Calculated properties

1. Np2InF8 (space group C2/m): r2SCAN on-site magnetic moment m_Np 3.06 μ_B
2. VK2CsBr8 (space group P2/m): r2SCAN+rVV10 on-site magnetic moment m_V 1.20 μ_B
3. Cr4OF11 (space group P1): r2SCAN+U on-site magnetic moment m_O -0.38 μ_B
4. MgMnUO6 (space group P42nm): r2SCAN+U on-site magnetic moment m_Mn 2.63 μ_B, on-site magnetic moment m_U 0.05 μ_B